First-principles data

According to HSE06 on r2SCAN geometries, a Zn atom (bonded to 4 O; 3.39 Å from the defect) at interstitial H (charge -1; as H on metal; nearest metals Ga at 1.6 Å, Ga at 1.8 Å, Ga at 2.6 Å, Zn at 2.7 Å and Zn at 3.4 Å) in low-density non-crystalline InGaZnO4 (mass density 5.24 g/cm³) (remark: such values missed their lab check; a learned potential made the glass; usually not the lowest form at this charge) has a QCC C_Q for Zn-67 of -9.5 MHz.